{"compound": "Sr5Ni2Sb", "space_group": "I4/mcm", "method": "r²SCAN", "quadrupole coupling size (Sb) [MHz]": 62.7, "highest NQR line (Sb) [MHz]": 18.8}
{"compound": "KMnHP3O10", "space_group": "P-1", "method": "r2SCAN+U shifted to the HSE06 gap", "onset of direct absorption at 10 per μm [eV]": 6.42}
{"compound": "CaFeRhC2", "space_group": "I-4m2", "method": "r2SCAN+SOC", "magnetic anisotropy constant [MJ/m³]": 0.60, "magnetic anisotropy energy [meV per magnetic atom]": 0.24}
{"compound": "Sr3AgAu2", "space_group": "Cmmm", "method": "r²SCAN", "field gradient Vzz (Au) [×10²¹ V/m²]": -1.74, "field gradient's asymmetry (Au)": 0.17, "quadrupole coupling size (Au) [MHz]": 23.1, "highest NQR line (Au) [MHz]": 11.6}
{"compound": "LaBi3S6", "space_group": "P2_1/m", "method": "HSE06+SOC", "undoped conductivity over relaxation time (best conducting, 600 K) [×10¹⁸ per Ω m s]": 2.3e-05, "undoped conductivity over relaxation time (second, 600 K) [×10¹⁸ per Ω m s]": 2.2e-05, "undoped conductivity over relaxation time (third, 600 K) [×10¹⁸ per Ω m s]": 1.6e-05}
{"compound": "LaIrPdSn2", "space_group": "P4/nmm", "method": "r²SCAN", "quadrupole coupling size (Ir) [MHz]": 102, "highest NQR line (Ir) [MHz]": 51.1}
{"compound": "P4mm BaTiO3(210) on I-42d CuAlTe2(110)", "method": "r2SCAN+rVV10", "interface dipole [eV]": -1.38}
{"compound": "ordered Ga0.5Al0.5Sb", "space_group": "P-4m2", "system": "Sb-on-Al antisite", "method": "r2SCAN+rVV10 with HSE06 band edges", "remark": "further charges may be stable", "transition level above valence band (+2/+1) [eV]": 0.38, "transition level below conduction band (+2/+1) [eV]": 0.72, "transition level above valence band (+1/0) [eV]": 0.93, "transition level below conduction band (+1/0) [eV]": 0.16}
{"compound": "F-43m AlP(111)A on F-43m GaAs(111)B, fit 3", "method": "r2SCAN+rVV10 with dielectric-dependent hybrid r2SCAN band edges", "remark": "not checked against measurements", "conduction offset (film less substrate) [eV]": -0.10}
{"compound": "PuHIBr", "space_group": "R3m", "method": "r2SCAN+rVV10", "band centre from the valence band top (filled shells, I 5p) [eV]": -2.64, "electrons per atom (filled shells, Br 4p)": 5.2, "band centre from the valence band top (filled shells, Br 4p) [eV]": -3.60}
{"compound": "amorphous Fe74B20Al6", "method": "r²SCAN", "remark": "a learned potential made the glass", "Young's modulus [GPa]": 173.853}
{"compound": "Co3FeS4", "space_group": "P-43m", "method": "r²SCAN", "Curie temperature [K]": 284, "mean field temperature [K]": 816, "magnon bandwidth [meV]": 246, "spin wave stiffness [meV Å²]": 129, "exchange stiffness [pJ/m]": 1.1}
{"compound": "Y11Ir5O28", "space_group": "P1", "method": "r²SCAN", "states at Fermi level with spin-orbit coupling [per eV per atom]": 0.12}
{"compound": "Sr2YSbO6", "space_group": "P2_1/c", "system": "substitutional W on the Sb site", "method": "r2SCAN with HSE06 band edges", "remark": "further charges may be stable", "transition level above valence band (+1/0) [eV]": 4.30, "transition level below conduction band (+1/0) [eV]": 1.47, "transition level below conduction band (0/-1) [eV]": 0.91}
{"compound": "rutile TiO2", "system": "B in an interstitial position", "method": "HSE", "transition level above valence band (+3/+2) [eV]": 3.24, "transition level below conduction band (+3/+2) [eV]": 0.16}
{"compound": "Ag2AuZn6", "space_group": "C2/c", "system": "197Au Mössbauer spectrum", "method": "r²SCAN", "quadrupole splitting (Au) [mm/s]": -1.17, "field gradient Vzz (Au) [×10²¹ V/m²]": -10.7, "field gradient's asymmetry (Au)": 0.46}
{"compound": "LaPd2Au", "space_group": "Pmma", "method": "r²SCAN", "elastic constant (C55) [GPa]": 14.9}
{"compound": "Li4UO5", "space_group": "I4/m", "system": "substitutional Nb on the U site, at the defect's most favorable μ limit", "method": "r2SCAN with HSE06 band edges", "formation energy with Fermi level in mid gap [eV]": 0.60}
{"compound": "Zr2TiIn", "space_group": "C2/m", "method": "r2SCAN+SOC", "orbital moments (spins along b, Ti) [μB]": -0.034, "orbital moments (spins along b, In) [μB]": 0.002, "orbital moments (spins along [1 0 0.03], Zr) [μB]": -0.003, "orbital moments (spins along [1 0 0.03], Ti) [μB]": -0.030, "orbital moments (spins along [1 0 0.03], In) [μB]": 0.000}
{"compound": "Nb2Mn3Ni", "space_group": "P63/mmc", "method": "r²SCAN", "energy above hull [meV/atom]": 31}
{"compound": "rhombohedral NiS(10-11)/monoclinic Nb2O5(100) interface", "method": "r2SCAN+rVV10", "interface dipole [eV]": 0.09}
{"compound": "Mn3NiIr4", "space_group": "Pmmm", "method": "r2SCAN+SOC", "orbital moments (spins along b, Ni) [μB]": 0.002, "orbital moments (spins along c, Ni) [μB]": -0.004}
{"compound": "Mg5Pt2Ga5", "space_group": "C2/m", "method": "r²SCAN", "field gradient Vzz (Pt) [×10²¹ V/m²]": 12.1, "field gradient's asymmetry (Pt)": 0.48}
{"compound": "rhombohedral LaAlO3", "system": "substitutional Mg on the Al site neighboring substitutional Ca on the La site", "method": "PBE0", "remark": "the host may rearrange around Ca_La–Mg_Al(+1); a level of Ca_La–Mg_Al may be missing", "transition level above valence band (+1/0) [eV]": 0.69}